First-principles data

r2SCAN gives V_Mg× in MgIr3 (space group I4/mmm) (Ir-rich environment, 32 atoms per supercell) a formation energy E_f of 1.95 eV. r2SCAN predicts that Hf_Sc× in ScHfZr2N4 (space group P2/m) (vs. pure elements, 32 atoms/cell) has a formation energy E_f of 0.76 eV. PET-OMat-S (machine-learned potential) predicts that V_Pd× (next to 3 Mg, 6 Pd, 4 Sc and 1 Sn) in MgSc2Pd4Sn (space group R-3m) (vs. pure elements, 32 atoms/cell) has a formation energy E_f of 1.59 eV. r2SCAN gives V_Si× in PdAl4Si (space group I41/amd) (vs. pure elements, 48 atoms/cell) a formation energy E_f of 1.05 eV.